Computed values

formula & space group & case & functional & remark & result \\
\hline
SrB₂F₈ & C2/m & Si atom occupying a B lattice site (Si_B), 1 of 8 replaced & r²SCAN+D3(BJ)-ATM & - & total magnetic moment per cell 1 μB; maximum spin magnetic moment on a single atom 0.160 μB \\
Ba2IrO4 & P4/mmm & N substituting for O, 1 in 16 & r²SCAN+rVV10 & not the ground state & total magnetic moment per cell 9 μB; maximum spin magnetic moment on a single atom 1.337 μB \\
wakefieldite (YVO₄) & - & Cr atom occupying a vanadium lattice site (Cr_V), 1 of 8 replaced & BEEF-vdW & - & total magnetic moment per cell 0.997 μB; maximum spin magnetic moment on a single atom 0.884 μB \\
Rb₂CdNiF₆ & Fm-3m & Fe atom occupying a Ni lattice site (Fe_Ni), 1 of 4 replaced & LDA & not the ground state & total magnetic moment per cell 10 μB; maximum spin magnetic moment on a single atom 3.803 μB \\
wurtzite CdTe & P6₃mc & Co atom occupying a Cd lattice site (Co_Cd), 1 of 18 replaced & PBEsol+SOC & - & total magnetic moment per cell 2.969 μB; maximum spin magnetic moment on a single atom 2.121 μB; maximum absolute local orbital moment 0.200 μB \\
TiAgF6 & P-1 & neutral Ag interstitial, 32-atom cell & r²SCAN+D3(BJ)-ATM & - & total magnetic moment per cell 3 μB; maximum spin magnetic moment on a single atom 0.584 μB \\
CuRhF₆ & R-3 & neutral interstitial H (Hᵢ), 32-atom supercell & r2SCAN & - & total magnetic moment per cell 6.999 μB; maximum spin magnetic moment on a single atom 0.928 μB \\
Cd₂ZnSSe₂ & Cmc2₁ & Cu atom occupying a Zn lattice site (Cu_Zn), 1 of 6 replaced & r²SCAN+D3(BJ) & - & total magnetic moment per cell 1 μB; maximum spin magnetic moment on a single atom 0.340 μB \\
ordered W₀.₇₅Mo₀.₂₅SSe₀.₅Te₀.₅ & P3m1 & As atom occupying a S lattice site (As_S) (site 4 of 4), 1 of 16 replaced & r²SCAN+D3(BJ) & doubtful & total magnetic moment per cell 0.202 μB; maximum spin magnetic moment on a single atom 0.025 μB \\
KInBr₃ & P-3 & Si atom occupying an In lattice site (Si_In) (site 2 of 2), 1 of 8 replaced & LDA & doubtful: the moment doesn't fit the electron count, so bands are partly filled on this k-mesh & total magnetic moment per cell 0.897 μB; maximum spin magnetic moment on a single atom 0.313 μB \\
HgB₄O₇ & Pmn2₁ & neutral B vacancy (V_B) (site 2 of 2), 48-atom supercell & r2SCAN & - & total magnetic moment per cell 3 μB; maximum spin magnetic moment on a single atom 0.575 μB \\
PbFCl-type BaFCl & - & neutral native Ba interstitial (Baᵢ), 24-atom supercell & r2SCAN & - & total magnetic moment per cell 2 μB; maximum spin magnetic moment on a single atom 0.205 μB \\
Li3BrI2 & Imm2 & Te substituting for I, 1 in 18 & r²SCAN+rVV10 & - & total magnetic moment per cell 1 μB; maximum spin magnetic moment on a single atom 0.483 μB \\
ordered Mg₀.₅Cd₀.₅Te & Pmc2₁ & Bi atom occupying a Mg lattice site (Bi_Mg), 1 of 8 replaced & SCAN+rVV10 & - & total magnetic moment per cell 0.995 μB; maximum spin magnetic moment on a single atom 0.334 μB \\
MgTiTa₂O₈ & C2 & neutral Ta vacancy (V_Ta) (6-fold site), 24-atom supercell & SCAN+rVV10 & - & total magnetic moment per cell 5 μB; maximum spin magnetic moment on a single atom 0.967 μB \\
InAl₂P₃ & P3m1 & Zn atom occupying an Al lattice site (Zn_Al) (site 4 of 4), 1 of 16 replaced & PBEsol & doubtful: the moment doesn't fit the electron count, so bands are partly filled on this k-mesh & total magnetic moment per cell 0.543 μB; maximum spin magnetic moment on a single atom 0.054 μB \\
scheelite-type LuVO₄ & I4₁/a & Gd atom occupying a vanadium lattice site (Gd_V), 1 of 4 replaced & PBEsol & - & total magnetic moment per cell 5 μB; maximum spin magnetic moment on a single atom 6.604 μB \\
CdCN2 & R-3m & Fe substituting for Cd, 1 in 13 & LDA & - & total magnetic moment per cell 4 μB; maximum spin magnetic moment on a single atom 3.435 μB \\
SrAl₄O₇ & C2/c & Mo atom occupying a Sr lattice site (Mo_Sr), 1 of 4 replaced & SOGGA & - & total magnetic moment per cell 4 μB; maximum spin magnetic moment on a single atom 3.224 μB \\
α-PbO₂ & - & Ga atom occupying a Pb lattice site (Ga_Pb), 1 of 8 replaced & r2SCAN & - & total magnetic moment per cell 1.074 μB; maximum spin magnetic moment on a single atom 0.484 μB \\
MgVO₃ & Cmcm & Al atom occupying a vanadium lattice site (Al_V), 1 of 8 replaced & PBEsol & - & total magnetic moment per cell 6 μB; maximum spin magnetic moment on a single atom 0.677 μB \\
MgCd6Se3Te4 & R3m & In substituting for Cd (site 5 of 6), 1 in 18 & r2SCAN & doubtful: the moment doesn't fit the electron count, so bands are partly filled on this k-mesh & total magnetic moment per cell 0.556 μB; maximum spin magnetic moment on a single atom 0.128 μB \\
Cu₂SiTe₃ & Cc & I atom occupying a Te lattice site (I_Te) (site 3 of 3), 1 of 18 replaced & r2SCAN & - & total magnetic moment per cell 1 μB; maximum spin magnetic moment on a single atom 0.223 μB \\
CsCu₂Cl₂I & P2₁/m & neutral native I interstitial (Iᵢ), 24-atom supercell & N12 & - & total magnetic moment per cell 0.999 μB; maximum spin magnetic moment on a single atom 0.203 μB \\